With DFT (r2SCAN), we obtain for a-InGaZnO (In:Ga:Zn = 10:1:1) with one O atom replaced by N (on a fourfold-coordinated O site with In neighbors at 2.09, 2.15, 2.26 and 2.42 Å in the defect-free host) (remark: a learned potential made the glass; not checked against measurements, and a related check on crystals missed; one site in one model) a reaction energy of filling the O vacancy (negative if favourable) (from ½N2, charge 0 when empty and -1 when filled, Fermi level at the conduction band minimum) of 0.93 eV and a reaction energy of filling the O vacancy (negative if favourable) (from ½N2, charge +2 when empty and -1 when filled, Fermi level at the conduction band minimum) of 1.53 eV. Calculations on a-InGaZnO (In:Ga:Zn = 1:1:4) with one O atom replaced by Cl (averaged across sites) with HSE06 (relaxed in HSE06) (remark: a learned potential made the glass; not checked against measurements; the sites that gave a value needn't be typical) yield a reaction energy of filling the O vacancy (negative if favourable) (from ½Cl2, charge 0 when empty and +1 when filled, Fermi level at the conduction band minimum) of -1.76 eV and a reaction energy of filling the O vacancy (negative if favourable) (from ½Cl2, charge +2 when empty and +1 when filled, Fermi level at the conduction band minimum) of -2.22 eV. With DFT (r2SCAN), we obtain for fluorine substituting for oxygen in amorphous indium zinc oxide with In:Zn = 2:1 (O site, d(In–O) = 2.09, 2.09, 2.12 Å in the defect-free cell) (remark: a learned potential made the glass; not checked against measurements; one site in one model) a reaction energy of filling the O vacancy (negative if favourable) (from ½F2, charge 0 when empty and +1 when filled, Fermi level at the conduction band minimum) of -4.88 eV and a reaction energy of filling the O vacancy (negative if favourable) (from ½F2, charge +2 when empty and +1 when filled, Fermi level at the conduction band minimum) of -3.51 eV. With DFT (r2SCAN), we obtain for fluorine substituting for oxygen in amorphous gallium zinc oxide with Ga:Zn = 5:1 (O site originally coordinated by two Ga at 1.90 and 1.92 Å and two Zn at 2.01 and 2.12 Å) (remark: a learned potential made the glass; not checked against measurements; one site in one model) a reaction energy of filling the O vacancy (negative if favourable) (from ½F2, charge 0 when empty and +1 when filled, Fermi level at the conduction band minimum) of -4.28 eV and a reaction energy of filling the O vacancy (negative if favourable) (from ½F2, charge +2 when empty and +1 when filled, Fermi level at the conduction band minimum) of -5.37 eV. With HSE06 (relaxed in HSE06), we obtain for a substitutional fluorine impurity (F_O) in amorphous InGaZnO₄ prepared by melt quenching at 3 K/ps (where the host O had bonds of 1.82 Å to Ga, 1.91 Å to Zn and 2.07 Å to In) (remark: a learned potential made the glass; not checked against measurements; one site in one model) a reaction energy of filling the O vacancy (negative if favourable) (from ½F2, charge 0 when empty and +1 when filled, Fermi level at the conduction band minimum) of -3.86 eV and a reaction energy of filling the O vacancy (negative if favourable) (from ½F2, charge +2 when empty and +1 when filled, Fermi level at the conduction band minimum) of -5.56 eV. Calculations on N on O's site in amorphous In-Ga-Zn oxide (In:Ga:Zn = 2:3:1) (mean over sites) with HISS (remark: a learned potential made the glass; not checked against measurements, and a related check on crystals missed; the sites that gave a value needn't be typical) yield a reaction energy of filling the O vacancy (negative if favourable) (from ½N2, charge 0 when empty and -1 when filled, Fermi level at the conduction band minimum) of -0.52 eV and a reaction energy of filling the O vacancy (negative if favourable) (from ½N2, charge +2 when empty and -1 when filled, Fermi level at the conduction band minimum) of -1.56 eV. With HISS, we obtain for a-InGaZnO (In:Ga:Zn = 3:2:1) with one O atom replaced by Cl (where the host O had one 1.84 Å bond to Ga and two bonds to In of 2.08 and 2.11 Å) (remark: a learned potential made the glass; not checked against measurements; one site in one model) a reaction energy of filling the O vacancy (negative if favourable) (from ½Cl2, charge 0 when empty and +1 when filled, Fermi level at the conduction band minimum) of -1.73 eV and a reaction energy of filling the O vacancy (negative if favourable) (from ½Cl2, charge +2 when empty and +1 when filled, Fermi level at the conduction band minimum) of -1.65 eV. Calculations on nitrogen substituting for oxygen in amorphous gallium zinc oxide with Ga:Zn = 2:1 (O site, d(Ga–O) = 1.89, 1.93, 1.96 Å in the defect-free cell) with DFT (r2SCAN) (remark: a learned potential made the glass; not checked against measurements, and a related check on crystals missed; one site in one model; includes a lasting rearrangement of the glass) yield a reaction energy of filling the O vacancy (negative if favourable) (from ½N2, charge 0 when empty and -1 when filled, Fermi level at the conduction band minimum) of -1.02 eV and a reaction energy of filling the O vacancy (negative if favourable) (from ½N2, charge +2 when empty and -1 when filled, Fermi level at the conduction band minimum) of -0.19 eV. With DFT (r2SCAN), we obtain for F on O's site in amorphous In-Ga oxide (In:Ga = 1:2) (at an O site originally bonded to Ga at 1.88 Å, Ga at 1.94 Å, Ga at 2.03 Å, Ga at 2.07 Å) (remark: a learned potential made the glass; not checked against measurements; one site in one model) a reaction energy of filling the O vacancy (negative if favourable) (from ½F2, charge 0 when empty and +1 when filled, Fermi level at the conduction band minimum) of -4.32 eV and a reaction energy of filling the O vacancy (negative if favourable) (from ½F2, charge +2 when empty and +1 when filled, Fermi level at the conduction band minimum) of -4.37 eV. Calculations on F on O's site in amorphous In-Ga-Zn oxide (In:Ga:Zn = 2:1:1) (at an O site originally bonded to In at 2.02 Å, In at 2.06 Å, In at 2.12 Å) with HISS (remark: a learned potential made the glass; not checked against measurements; one site in one model) yield a reaction energy of filling the O vacancy (negative if favourable) (from ½F2, charge 0 when empty and +1 when filled, Fermi level at the conduction band minimum) of -4.14 eV and a reaction energy of filling the O vacancy (negative if favourable) (from ½F2, charge +2 when empty and +1 when filled, Fermi level at the conduction band minimum) of -5.20 eV. Calculations on nitrogen substituting for oxygen in amorphous indium zinc oxide with In:Zn = 5:1 (on a fourfold-coordinated O site with In neighbors at 2.08, 2.13, 2.17 and 2.27 Å in the defect-free host) with DFT (r2SCAN) (remark: a learned potential made the glass; not checked against measurements, and a related check on crystals missed; one site in one model) yield a reaction energy of filling the O vacancy (negative if favourable) (from ½N2, charge 0 when empty and -1 when filled, Fermi level at the conduction band minimum) of 1.08 eV and a reaction energy of filling the O vacancy (negative if favourable) (from ½N2, charge +2 when empty and -1 when filled, Fermi level at the conduction band minimum) of 2.16 eV. Calculations on fluorine substituting for oxygen in amorphous indium gallium oxide with In:Ga = 1:5 (in place of an O atom that had two Ga neighbors at 1.85 and 1.86 Å and one In neighbor at 2.18 Å) with DFT (r2SCAN) (remark: a learned potential made the glass; not checked against measurements; one site in one model) yield a reaction energy of filling the O vacancy (negative if favourable) (from ½F2, charge 0 when empty and +1 when filled, Fermi level at the conduction band minimum) of -4.34 eV and a reaction energy of filling the O vacancy (negative if favourable) (from ½F2, charge +2 when empty and +1 when filled, Fermi level at the conduction band minimum) of -5.56 eV. Calculations on Cl on O's site in amorphous In-Ga oxide (In:Ga = 1:1) (at an O site originally bonded to Ga at 2.02 Å, In at 2.09 Å, In at 2.17 Å, In at 2.33 Å) with HSE06 (relaxed in HSE06) (remark: a learned potential made the glass; not checked against measurements; one site in one model) yield a reaction energy of filling the O vacancy (negative if favourable) (from ½Cl2, charge 0 when empty and +1 when filled, Fermi level at the conduction band minimum) of -0.66 eV and a reaction energy of filling the O vacancy (negative if favourable) (from ½Cl2, charge +2 when empty and +1 when filled, Fermi level at the conduction band minimum) of -2.22 eV. Calculations on fluorine substituting for oxygen in amorphous gallium zinc oxide with Ga:Zn = 1:5 (oxygen site, original nearest neighbors: Ga 1.82 Å, Zn 1.94 Å, Zn 2.07 Å, Zn 2.11 Å) with HISS (remark: a learned potential made the glass; not checked against measurements; one site in one model) yield a reaction energy of filling the O vacancy (negative if favourable) (from ½F2, charge 0 when empty and +1 when filled, Fermi level at the conduction band minimum) of -3.93 eV and a reaction energy of filling the O vacancy (negative if favourable) (from ½F2, charge +2 when empty and +1 when filled, Fermi level at the conduction band minimum) of -5.42 eV. With HISS, we obtain for fluorine substituting for oxygen in amorphous indium zinc oxide with In:Zn = 1:1 (O site, original bond lengths Zn–O 1.95 Å, In–O 2.07 Å, Zn–O 2.08 Å, In–O 2.14 Å) (remark: a learned potential made the glass; not checked against measurements; one site in one model) a reaction energy of filling the O vacancy (negative if favourable) (from ½F2, charge 0 when empty and +1 when filled, Fermi level at the conduction band minimum) of -4.52 eV and a reaction energy of filling the O vacancy (negative if favourable) (from ½F2, charge +2 when empty and +1 when filled, Fermi level at the conduction band minimum) of -5.39 eV. With DFT (r2SCAN), we obtain for chlorine substituting for oxygen in amorphous gallium zinc oxide with Ga:Zn = 1:1 (where the host O had one 1.79 Å bond to Ga and two bonds to Zn of 1.90 and 1.95 Å) (remark: a learned potential made the glass; not checked against measurements; one site in one model) a reaction energy of filling the O vacancy (negative if favourable) (from ½Cl2, charge 0 when empty and +1 when filled, Fermi level at the conduction band minimum) of -1.76 eV and a reaction energy of filling the O vacancy (negative if favourable) (from ½Cl2, charge +2 when empty and +1 when filled, Fermi level at the conduction band minimum) of -2.98 eV. With DFT (r2SCAN), we obtain for F on O's site in amorphous In-Ga oxide (In:Ga = 3:1) (at an O site originally bonded to In at 2.15 Å, In at 2.16 Å, In at 2.17 Å, In at 2.21 Å) (remark: a learned potential made the glass; not checked against measurements; one site in one model) a reaction energy of filling the O vacancy (negative if favourable) (from ½F2, charge 0 when empty and +1 when filled, Fermi level at the conduction band minimum) of -5.03 eV and a reaction energy of filling the O vacancy (negative if favourable) (from ½F2, charge +2 when empty and +1 when filled, Fermi level at the conduction band minimum) of -4.69 eV. With hybrid DFT (HSE06), we obtain for nitrogen substituting for oxygen in amorphous indium zinc oxide with In:Zn = 1:2 (on a fourfold-coordinated O site with Zn (1.92, 1.99, 2.06 Å) and In (2.28 Å) neighbors in the pristine host) (remark: a learned potential made the glass; not checked against measurements, and a related check on crystals missed; one site in one model) a reaction energy of filling the O vacancy (negative if favourable) (from ½N2, charge 0 when empty and -1 when filled, Fermi level at the conduction band minimum) of 0.76 eV and a reaction energy of filling the O vacancy (negative if favourable) (from ½N2, charge +2 when empty and -1 when filled, Fermi level at the conduction band minimum) of 1.16 eV. Calculations on a-InGaZnO (In:Ga:Zn = 1:3:2) with one O atom replaced by F (averaged across sites) with DD-PBE0 (remark: a learned potential made the glass; not checked against measurements) yield a reaction energy of filling the O vacancy (negative if favourable) (from ½F2, charge 0 when empty and +1 when filled, Fermi level at the conduction band minimum) of -3.48 eV and a reaction energy of filling the O vacancy (negative if favourable) (from ½F2, charge +2 when empty and +1 when filled, Fermi level at the conduction band minimum) of -5.15 eV. Calculations on a-InGaZnO (In:Ga:Zn = 1:4:1) with one O atom replaced by N (O site, d(Ga–O) = 1.85, 1.91, 2.01 Å in the defect-free cell) with HISS (remark: a learned potential made the glass; not checked against measurements, and a related check on crystals missed; one site in one model) yield a reaction energy of filling the O vacancy (negative if favourable) (from ½N2, charge 0 when empty and -1 when filled, Fermi level at the conduction band minimum) of -0.82 eV and a reaction energy of filling the O vacancy (negative if favourable) (from ½N2, charge +2 when empty and -1 when filled, Fermi level at the conduction band minimum) of -1.32 eV. With hybrid DFT (HSE06), we obtain for N on O's site in amorphous In-Ga-Zn oxide (In:Ga:Zn = 5:1:3) (mean over sites) (remark: a learned potential made the glass; not checked against measurements, and a related check on crystals missed; the sites that gave a value needn't be typical) a reaction energy of filling the O vacancy (negative if favourable) (from ½N2, charge 0 when empty and -1 when filled, Fermi level at the conduction band minimum) of 0.76 eV and a reaction energy of filling the O vacancy (negative if favourable) (from ½N2, charge +2 when empty and -1 when filled, Fermi level at the conduction band minimum) of 1.29 eV. Calculations on a-InGaZnO (In:Ga:Zn = 1:3:6) with one O atom replaced by F (on a fourfold-coordinated O site with Zn neighbors at 1.93, 1.98, 2.00 and 2.11 Å in the defect-free host) with DFT (r2SCAN) (remark: a learned potential made the glass; not checked against measurements; one site in one model) yield a reaction energy of filling the O vacancy (negative if favourable) (from ½F2, charge 0 when empty and +1 when filled, Fermi level at the conduction band minimum) of -4.58 eV and a reaction energy of filling the O vacancy (negative if favourable) (from ½F2, charge +2 when empty and +1 when filled, Fermi level at the conduction band minimum) of -5.19 eV. With HSE06 (relaxed in HSE06), we obtain for N on O's site in amorphous In-Ga oxide (In:Ga = 2:1) (at an O site originally bonded to In at 2.12 Å, In at 2.15 Å, In at 2.24 Å, In at 2.26 Å) (remark: a learned potential made the glass; not checked against measurements, and a related check on crystals missed; one site in one model) a reaction energy of filling the O vacancy (negative if favourable) (from ½N2, charge 0 when empty and -1 when filled, Fermi level at the conduction band minimum) of 0.22 eV and a reaction energy of filling the O vacancy (negative if favourable) (from ½N2, charge +2 when empty and -1 when filled, Fermi level at the conduction band minimum) of 0.29 eV. Calculations on a-InGaZnO (In:Ga:Zn = 3:1:1) with one O atom replaced by N (oxygen site, original nearest neighbors: Ga 1.87 Å, In 2.18 Å, In 2.25 Å, In 2.30 Å) with HSE06 (relaxed in HSE06) (remark: a learned potential made the glass; not checked against measurements, and a related check on crystals missed; one site in one model) yield a reaction energy of filling the O vacancy (negative if favourable) (from ½N2, charge 0 when empty and -1 when filled, Fermi level at the conduction band minimum) of 0.22 eV and a reaction energy of filling the O vacancy (negative if favourable) (from ½N2, charge +2 when empty and -1 when filled, Fermi level at the conduction band minimum) of -0.05 eV.